Computed values

Q: What does hybrid DFT (HSE06) give for substitutional Sb at a Si dangling-bond site back-bonded to three N atoms near the SiO<sub>2</sub>/Si<sub>3</sub>N<sub>4</sub> interface (6.8 Å deep in a-Si<sub>3</sub>N<sub>4</sub>, measured from interface 1) (remark: one site in one model; a metastable level; this method missed its lab check)?
A: The E<sub>t</sub> − E<sub>v</sub> (0/-1), a-Si<sub>3</sub>N<sub>4</sub> is 3.03 eV.